Calculated properties

Crystal & Functional & Remark & Activation energy E_a (reference: reactants adsorbed separately) [eV] \\
\hline
the reaction Al(CH3)3I* + MoI3* → Al(CH3)2I* + Mo(CH3)I3* on Mo(110) & rev-vdW-DF2 & this method missed its lab check; an adsorbate has partly split; a pose with a barely broken bond is lower; a bond is so stretched that an adsorbate may be little more than its pieces; close to its periodic image, so may depend on the cell's size; the barrier may be far too high, as the path may not begin at the reactant's lowest pose; only an estimate, as no saddle converged; a reactant or product has no intact minimum & 0.55 \\